formula, symmetry, system, theory, remark, result
monoclinic LaIn₂BiSe₄, #10, -, SOGGA, -, lowest Γ-point phonon frequency excluding acoustic modes (imaginary reported as negative) 33.15 cm⁻¹; R at 589 nm 48.68 %; n(589 nm) 3.912; extinction coefficient at 589 nm 2.522; n(193 nm) 0.952; extinction coefficient at 193 nm 1.930
cubic ZrCuF₆, -, -, LDA, "doubtful: the average over energy may be far from the value at the Fermi level itself, and can even change the other way", density of states within about 0.2 eV of the Fermi energy 0.495 states/eV per atom
tetragonal AuPd₄, #139, -, HSE06, doubtful: it relaxed to a cell whose proportions differ from the given one's by over 8%, volume per atom 15.4 Å^3/atom
tetragonal Mg₃WPt₁₂, #123, -, TM, doubtful: it includes the strain energy of another functional's geometry, heat of formation -0.48 eV per atom
orthorhombic Cs₄Ag₂PAs, #38, "under biaxial strain of +1.6% in the (100) plane, other dimensions fixed", r2SCAN, -, "calculated direct gap Eg,dir 1.303 eV"
trigonal Cu₂Al₃, #164, +0.8% (10-10) biaxial strain, PET-OMat-S (machine-learned potential), -, volume per atom 15.0 Å^3/atom
monoclinic InCrO₂, #12, -1.5% (010) biaxial strain, r2SCAN, -, maximum distance from In to its first-shell neighbors 2.216 Å; out-of-plane strain ε⊥ for the (010) orientation 0.863 %
cubic MgNbRh₂, #225, keeping the MgNbFe₂ lattice, PBEsol, -, density of states within about 0.2 eV of the Fermi energy 0.679 states/eV per atom; average Fermi velocity 3.320 10⁵ m/s; elastic stiffness c11 325.6 GPa; elastic stiffness c12 340.8 GPa; elastic stiffness c44 131.9 GPa
orthorhombic Ca₂GeSb₂, #36, -, HSE06, -, volume per atom 29.2 Å^3/atom
triclinic C₉H₉ClN₂O₂, #2, +2.4% (001) biaxial strain, HSE06+D3(BJ), -, calculated Eg 3.47 eV
monoclinic Cs₂Na₃Br₅, #12, -, PET-MAD-S 1.6+D3(BJ) (machine-learned potential), -, heat of formation -2.04 eV per atom
rhombohedral HfTiCSi, #160, -, SevenNet-l3i5 (machine-learned potential), -, elastic stiffness c44 81.86 GPa; VRH Poisson's ratio 0.308; longitudinal sound velocity vl (polycrystalline) 5.894 km s⁻¹; transverse sound velocity vt of the polycrystalline aggregate 3.101 km s⁻¹; elastic Debye temperature θD 424.9 K
hexagonal MnNiGe, #194, moments alternating up-down-up-down, PBEsol, -, avg. NN distance rNN 2.404 Å
orthorhombic Nb₂WVS₈, #25, -, rVV10, doubtful, spin polarisation of the electronic states near the Fermi level -15.65 %
trigonal Ba₃Mg₂Cu₂Bi₄, #164, -, PBE0, -, "calculated direct gap Eg,dir 1.070 eV"
cubic Li₄HF₃, #221, -, LDA, doubtful: it includes the strain energy of another functional's geometry, heat of formation -2.52 eV per atom
tetragonal Sr₂TiPtO₆, #124, -, r2SCAN, -, density of states within about 0.4 eV of the Fermi energy 0.251 states/eV per atom; ΔE relative to the I4/m configuration 38.46 meV per atom
rhombohedral Ti₅Ga₂C₃, #166, -, mBEEF, doubtful: it includes the strain energy of another functional's geometry, heat of formation -0.88 eV per atom
orthorhombic Pb₃SnSeTe₂S, #25, -0.8% (001) biaxial strain, GW (G₀W₀@HSE06), "doubtful: the cells may differ in a second way, such as a distortion that only some of them made, so their differences needn't come from the stated change", calculated Eg 0.43 eV
monoclinic HfZrTiVS₈, #10, keeping the HfZrTiSnS₈ lattice, rev-vdW-DF2, -, density of states within about 0.4 eV of the Fermi energy 0.347 states/eV per atom; spin polarisation of the electronic states near the Fermi level 69.81 %; largest single-site spin moment (m_max) 1.114 Bohr magnetons
tetragonal Sc₂Rh₄ZnAl, #123, -, HSE06, -, volume per atom 14.8 Å^3/atom
tetragonal Na₂TlNbO₄, #121, +2% (110) biaxial strain, HSE06, -, volume per atom 17.3 Å^3/atom
Ga4P3N, Pm-3m, on the lattice of Ga4As3N, LDA, doubtful, density of states within about 0.2 eV of the Fermi energy 0.518 states/eV per atom
trigonal Sn₉Si₇, #156, P = 6 GPa, r2SCAN, -, density of states within about 0.4 eV of the Fermi energy 0.139 states/eV per atom
HfZrGe2O8, P-42m, -, HSE06, -, heat of formation -2.43 eV per atom
L12 TiCo₃, #221, +1.5% strain applied along the [111] axis, PBEsol, doubtful, density of states within about 0.2 eV of the Fermi energy 1.278 states/eV per atom; spin polarisation of the electronic states near the Fermi level -50.01 %
tetragonal Cs₃TaSe₄, #121, -, rSCAN, -, conduction-band effective mass 0.93 m₀
tetragonal K₂CdSiTe₄, #121, -, PBEsol, doubtful, directional harmonic mean hole mass ⟨1/mh*⟩⁻¹ 0.649 m₀
monoclinic Ag₄AlGa₃Se₈, #5, -, PBEsol, -, volume per atom 24.2 Å^3/atom
tetragonal Nb₅In₁₁, #99, -, MACE-MPA-0 (machine-learned potential), -, K0 97 GPa
monoclinic C₁₄H₁₀N₂, #14, -, r2SCAN+D3(BJ), -, heat of formation -0.04 eV per atom
K8NaLi3P4, Imm2, -, HSE06, -, calculated Eg 1.18 eV